Calculated properties

Within r2SCAN, tetragonal Ca$_3$YZn$_4$ in No. 123 is found to have an absolute ratio of negative- to positive-Grüneisen mode contributions to thermal expansion at 300 K, calculated with r²SCAN of 0.00 %, a fully quasi-harmonic mean linear thermal expansivity at T = 300 K computed with r2SCAN of 19.1 ppm/°C and a Young's modulus times the square of the r2SCAN mean linear thermal expansion coefficient at 300 K of 22.0 J/(m³ K²). Within r2SCAN, Fe5GaGe2 in I4/mmm is found to have an absolute ratio of negative- to positive-Grüneisen mode contributions to thermal expansion at 300 K, calculated with r²SCAN of 0.00 %, a fully quasi-harmonic mean linear thermal expansivity at T = 300 K computed with r2SCAN of 14.1 ppm/°C and a Young's modulus times the square of the r2SCAN mean linear thermal expansion coefficient at 300 K of 26.5 J/(m³ K²).